First-principles data

formula; symmetry; method; remark; result
Pt₂CuAl; Pmmm; GGA-PBEsol; -; "aggregate shear-wave velocity VS 2.393 km/s; θD from elastic constants 334.8 K"
ZnCd₅S₄Te₂; P1; GGA-PBEsol; -; "aggregate shear-wave velocity VS 1.836 km/s; θD from elastic constants 206.3 K"
ordered Zn₀.₅Cd₀.₅Se₀.₂₅S₀.₅Te₀.₂₅; Cm; PET-OMat-S (machine-learned potential); -; "aggregate shear-wave velocity VS 1.988 km/s; θD from elastic constants 223.1 K"
Cu₂InBTe₃Se; P1; PET-MAD-S 1.6 (machine-learned potential); -; "aggregate shear-wave velocity VS 2.164 km/s; θD from elastic constants 247.8 K"
In4Te3N; Pm-3m; GGA-PBEsol; -; "aggregate shear-wave velocity VS 1.786 km/s; θD from elastic constants 201.3 K"
ordered Rb₀.₂₅K₀.₇₅CuO; Imm2; MACE-MPA-0 (machine-learned potential); -; "aggregate shear-wave velocity VS 1.615 km/s; θD from elastic constants 191.1 K"
ordered Cd₀.₅Hg₀.₅Se₀.₂₅S₀.₅Te₀.₂₅; Pm; Stillinger-Weber (force field); -; "aggregate shear-wave velocity VS 1.932 km/s; θD from elastic constants 212.4 K"
Ac3LuO4Se2; Cm; GGA-PBEsol; -; "aggregate shear-wave velocity VS 2.301 km/s; θD from elastic constants 277.7 K; hole effective mass (harmonic mean over directions) 1.066 m_0"
CrFe2Pd2; I4/mmm; GGA-PBEsol; doubtful; "aggregate shear-wave velocity VS 2.781 km/s; θD from elastic constants 399.5 K"
Ge3Se5O; P1; SevenNet-0 (machine-learned potential); -; "aggregate shear-wave velocity VS 1.646 km/s; θD from elastic constants 183.1 K"
NiAl; Pmmn; GGA-PBEsol; -; "aggregate shear-wave velocity VS 3.421 km/s; θD from elastic constants 499.6 K"
Na₄AuBr₃; Cmmm; GAM; -; "aggregate shear-wave velocity VS 1.585 km/s; θD from elastic constants 170.9 K"
Lu₃C; Immm; HISS; -; "aggregate shear-wave velocity VS 2.218 km/s; θD from elastic constants 254.9 K"
Ca₃Nb₂O₈; C2/m; GGA-PBEsol; -; "aggregate shear-wave velocity VS 3.235 km/s; θD from elastic constants 438.9 K"
BaSrFeTaO₆; F-43m; CHGNet 0.3.0 (machine-learned potential); not the ground state; "aggregate shear-wave velocity VS 3.153 km/s; θD from elastic constants 440.9 K"
Sc₄Cu₃Ag; Im-3m; LDA; -; "aggregate shear-wave velocity VS 2.621 km/s; θD from elastic constants 342.8 K"
Cs2RbGaF6; C2/m; GGA-PBEsol; -; "aggregate shear-wave velocity VS 1.752 km/s; θD from elastic constants 219.1 K"
CsRbHgGeSe₄; I222; PET-OMAD-S (machine-learned potential); -; "aggregate shear-wave velocity VS 1.328 km/s; θD from elastic constants 141.9 K"
Ac₄N₂Te₃; C2/m; r²SCAN; -; "aggregate shear-wave velocity VS 1.656 km/s; θD from elastic constants 172.5 K"
NaLi2Lu3S6; C2/m; PET-OMat-S (machine-learned potential); -; "aggregate shear-wave velocity VS 2.459 km/s; θD from elastic constants 297.5 K"
Pd₇Au; C2/m; EAM (force field); -; "aggregate shear-wave velocity VS 1.840 km/s; θD from elastic constants 250.8 K"
orthorhombic VIr; -; r²SCAN; -; "aggregate shear-wave velocity VS 2.959 km/s; θD from elastic constants 412.3 K"
GeZrSnO₆; Cm; GGA-PBEsol; -; "aggregate shear-wave velocity VS 3.135 km/s; θD from elastic constants 454.8 K"
MgGa4O7; C2/c; GGA-PBEsol; -; "aggregate shear-wave velocity VS 3.054 km/s; θD from elastic constants 441.9 K"
Zn₃GaN₄; P-43m; PET-OMAD-S (machine-learned potential); -; "aggregate shear-wave velocity VS 2.558 km/s; θD from elastic constants 380.7 K"
Cd2Si2PSbAs2; C2; SG4; -; "aggregate shear-wave velocity VS 2.430 km/s; θD from elastic constants 279.7 K"
Fe₂Pd₄CuPt; Cmmm; MACE-MPA-0 (machine-learned potential); -; "aggregate shear-wave velocity VS 2.469 km/s; θD from elastic constants 338.5 K"
Nb4TaTi3Si4; C2/m; GGA-PBEsol; -; "aggregate shear-wave velocity VS 3.426 km/s; θD from elastic constants 455.6 K"
FeRu₂In; R-3m; GGA-PBEsol; -; "aggregate shear-wave velocity VS 2.695 km/s; θD from elastic constants 369.9 K"
ordered HfTa₀.₅Nb₀.₅Si₀.₅Ge₀.₅; C2/c; PET-OMat-S (machine-learned potential); -; "aggregate shear-wave velocity VS 2.548 km/s; θD from elastic constants 322.1 K"
MgGa2Se2Te2; C2; GGA-PBEsol; -; "aggregate shear-wave velocity VS 1.884 km/s; θD from elastic constants 205.2 K"
Co2Pt2NiAl; P4mm; GGA-PBEsol; -; "aggregate shear-wave velocity VS 2.780 km/s; θD from elastic constants 399.8 K"